First-principles data

formula; case; method; remark; ⟨ICOHP⟩ of S–Al bonds for an added S atom bound to 3 Al with at least one of them over 0.6 Å higher than itself [eV]; mean ICOBI per S–Al bond for added S coordinated to 3 Al and lying more than 0.6 Å below at least one of them
clean amorphous Al2O3 surface after O-to-S exchange at 9.9 sites per nm²; surface unit cell of 1.11 nm²; r2SCAN+rVV10; "a rebuilt layer, which a real surface needn't reach; from a provisional projection; one patch of a glass that a learned potential made; the slab may be too thin"; -4.75; 0.63